When Ag₃In(PO₄)₂ in C2/m, no. 12 is calculated with DFT-HSE06, the computed Eg is 2.98 eV.
We ran DFT-r2SCAN on BaMg₂Sc₂N₄ in C2/m, no. 12 and found that its computed Eg is 2.33 eV.
When Ba₃NbBi₃O in Pnma, no. 62 is calculated with HSE06 with spin-orbit coupling, the computed Eg is 0.76 eV.
We ran DFT-r2SCAN on Ba₃RuO₆ in P2₁/c, no. 14 and found that its computed Eg is 0.14 eV.
We ran DFT-HSE06 on HgCoF₆ in Fm3̄m, no. 225 and found that its computed Eg is 2.10 eV.
When NaMnMoO₅ in Cm, no. 8 is calculated with r²SCAN+U, the computed Eg is 0.74 eV.
When SnSe (Pnma) is measured, the band gap is 0.9 eV (Pnma, indirect). We ran an optimally tuned hybrid with spin-orbit coupling on orthorhombic tin(II) selenide in Pnma, no. 62 and found that its computed Eg is 0.87 eV.
We ran DFT-HSE06 on NiAlO₂ in C2/m, no. 12 and found that its computed Eg is 1.63 eV.